Simulation summary

HSE06 predicts that SnGe2O6 [C2] has a calculated minimum direct energy gap of 4.62 eV. r2SCAN predicts that the SnYGe(0 4 1) surface [Cmcm] has a surface energy of 0.8 J m⁻². r2SCAN+rVV10 gives Nb25S48 [Cm] an atomic volume of 19 Å³ per atom. r2SCAN predicts that the Cu7Li(1 1 1) surface [Fm-3m] (remark: on the LiCu3 side of (111), O next to Cu and Li, H to Cu) has a r2SCAN dissociative adsorption energy of H2O (adjacent fragments) of -0.85 eV. HSE06 predicts that Na2GeO3 [Cmc21] has a calculated minimum direct energy gap of 5.13 eV and a calculated band-gap energy (incl. SOC) of 4.90 eV. r2SCAN predicts that the Nd5Se2S2(0001) surface [R-3m] has an adsorption energy of intact NH3 (r²SCAN) of -0.95 eV. r2SCAN+rVV10 gives Al2SrTe4 [I422] a shear elastic modulus of 18 GPa and an E of 45 GPa. r2SCANh predicts that Ni4SrO8 [R-3m] has a calculated minimum direct energy gap of 1.20 eV, a density of 4.56 g/cm3 and an energy above the lowest-energy combination of other phases of 37 meV per atom.